Simulation summary

| Formula | Symmetry | System | Method | Remark | Density of states N(E) averaged over approximately EF ± 0.2 eV [states/eV per atom] |
|---|---|---|---|---|---|
| Mg2NbTe2 | P63/mmc | on the lattice of Mg2SbTe2 | PBE+D3(BJ) | doubtful | 1.693 |
| Cu1 I1 O4 | I4̄2m, #121 | in the AgO₄I lattice | PBEsol+D3(BJ) | doubtful | 0.217 |